Computed values

Q: What does r²SCAN give for Rb4BeH6 (space group Cm)?
A: The Bader partial charge averaged over Rb sites is 0.80 e, the Bader partial charge averaged over Be sites is 1.61 e and the Bader partial charge averaged over H sites is -0.80 e.

Q: What does r²SCAN give for RhPd2Cu (space group P4/mmm)?
A: The bulk modulus K is 194 GPa.

Task: estimate the HSE06 result for RuY6S4 (space group Cmcm, #63).
Answer: calculated band gap 0.0 eV

Task: estimate the r²SCAN result for MnNiRhZn (space group F-43m).
Answer: electronic density of states at the Fermi level N(EF) 0.35 per eV per atom

Task: estimate the r²SCAN result for Sn5AuP4 (space group I4/mmm, #139).
Answer: reflectance dip wavelength 560 nm and dip reflectance 68 %

Task: estimate the r²SCAN+rVV10 result for GaBa2Sb2 (space group Ibam, #72).
Answer: electronic density of states at the Fermi level N(EF) 0.38 per eV per atom

Task: estimate the r²SCAN result for Ca2SiS4 (calcium thiosilicate) (space group Ama2, #40).
Answer: energy above the convex hull 38 meV atom⁻¹, cohesive energy of the solid 4.68 eV per atom and calculated density 2.47 g/cm3

Task: estimate the r²SCAN result for BaN2 (barium diazenide) (space group I4/mmm, #139).
Answer: magnetic moment per atom 0.0 μB/atom

Q: What does r²SCAN+rVV10 give for InLiRbBr3 (space group P2_1/m, #11)?
A: The V/N is 35 Å3/atom.

Task: estimate the r²SCAN result for In2Zn3Ba2 (space group C2/m, #12).
Answer: E_form -0.3 eV per atom

Task: estimate the r²SCAN+rVV10 result for Bi3Sb2 (space group Cm, #8).
Answer: second-order elastic constant C46 8.4 GPa

Q: What does r²SCAN+rVV10 shifted to the HSE06 gap give for Ag2BaSiTeSe3 (space group Cm, #8)?
A: The calculated absorption onset energy minus bandgap is 1.18 eV, the direct absorption onset at α = 10 μm⁻¹ is 2.96 eV, the direct absorption coefficient at 589 nm is 0.16 per μm and the limiting efficiency of a 0.5-micrometre-thick solar cell based on the direct absorption spectrum is 7.4 %.